Calculated properties

A surface Hf atom (bonded to 4 O and 2 F, and to Cl of the adsorbate; 1.0 Å below the adsorbate-free surface's top heavy atom) beside intact adsorbed BCl3 on fluorinated monoclinic HfO2(001) surface with 7.6 bridging F atoms per nm² (coverage 0.95 × 10¹⁴ cm⁻²) was studied in PBEsol ΔSCF on r2SCAN+rVV10 geometries (remark: its lab check passed, but had no case like this; one of several forms of this termination; the surface is metastable, as it has a lower form; partly dissociated, with a bond stretched by over 18%; its calibration, in a metal, may not carry over; less sure for a transition metal in a compound), where its Hf 4f7/2 core ionization energy (relative to the vacuum level of the surface with no adsorbate, calibrated using one experimental peak) equals 22.61 eV.